First-principles data

Within PBEsol on r²SCAN geometries, dissolved Ag in Mo2C (space group Pbcn) (rich limits set by the pure elements or spontaneous vacancies, ignoring other compounds) (remark: the same calculation in r2SCAN missed its lab check) is found to have a Q (V_Mo mechanism, equilibrium, Mo-rich, from the most stable site) of 5.52 eV and an equilibrium activation energy for diffusion by the Mo vacancy mechanism, relative to its most stable site (C-rich limit) of 5.22 eV.

Within optB86b-vdW on r²SCAN geometries, Ge dissolved in MoC (space group P-6m2, hexagonal) (rich limits set by the pure elements or spontaneous vacancies, ignoring other compounds) (remark: the same calculation in r2SCAN missed its lab check; this route is in doubt) is found to have a Q (V_Mo mechanism, equilibrium, Mo-rich, from the most stable site) of 10.02 eV and an equilibrium activation energy for diffusion by the Mo vacancy mechanism, relative to its most stable site (C-rich limit) of 8.67 eV.

Within r²SCAN, Sn dissolved in MoP (space group P-6m2, hexagonal) (rich limits set by the pure elements or spontaneous vacancies, ignoring other compounds) (remark: this method missed its lab check; this route is in doubt) is found to have a Q (V_Mo mechanism, equilibrium, Mo-rich, from the most stable site) of 8.82 eV and an equilibrium activation energy for diffusion by the Mo vacancy mechanism, relative to its most stable site (P-rich limit) of 4.58 eV.

Within optB86b-vdW on r²SCAN geometries, Nb dissolved in MoSi2 (space group I4/mmm, tetragonal) (rich limits set by the pure elements or spontaneous vacancies, ignoring other compounds) (remark: the same calculation in r2SCAN missed its lab check; may not be converged with the cell's size; this route is in doubt) is found to have a Q (V_Mo mechanism, equilibrium, Mo-rich, from the most stable site) of 9.56 eV and an equilibrium activation energy for diffusion by the Mo vacancy mechanism, relative to its most stable site (Si-rich limit) of 8.18 eV.

Pd dissolved in Mo3Al (space group Pm-3n, cubic) (rich limits set by the pure elements or spontaneous vacancies, ignoring other compounds) was studied in RPBE on r²SCAN geometries (remark: the same calculation in r2SCAN missed its lab check; this route is in doubt), where its Q (V_Mo mechanism, equilibrium, Mo-rich, from the most stable site) equals 5.76 eV and its equilibrium activation energy for diffusion by the Mo vacancy mechanism, relative to its most stable site (Al-rich limit) equals 5.00 eV.